CsCl-type cobalt monoaluminide by PBE (remark: without LO-TO splitting) -> highest Γ-point phonon frequency 327 1/cm